DFT results

| crystal | symmetry | system | method | remark | ¹³C hyperfine tensor eigenvalue with the smallest absolute value [MHz] | intermediate-magnitude principal value of the ¹³C hyperfine tensor [MHz] | principal ¹³C hyperfine coupling constant of largest magnitude [MHz] | core-polarization contribution to the ¹³C isotropic hyperfine coupling constant [MHz] |
|---|---|---|---|---|---|---|---|---|
| cubic diamond (C) | - | substitutional nickel dopant, charge -2, spin 1, about C3v symmetry, nucleus: C with 4 C at 1.54 to 1.55 Å, 2.96 Å from the atom with the most spin, mean of 3 alike | HSE | - | 2.50 | 3.32 | 4.40 | -0.56 |
| 4H-SiC | - | scandium replacing silicon adjacent to fluorine replacing carbon, 4H polytype, charge +1, spin 1/2, on the hexagonal site of C and the quasi-cubic site of Si, about Cs symmetry, nucleus: C with 4 Si at 1.87 to 1.89 Å, 4.57 Å from the atom with the most spin | HSE | - | 12.7 | 12.8 | 18.4 | -1.71 |
| monoclinic HfO2 | P21/c | C on O's site next to Nb on Hf's site, charge 0, spin 1/2, on the O site with 4 Hf at a mean 2.20 Å, about C1 symmetry, nucleus: C with 1 Nb at 2.00 Å and 3 Hf at 2.26 to 2.37 Å, part of the defect and with the most spin | HSE | this charge is never the stable one | -23.4 | -27.0 | 146 | -68.8 |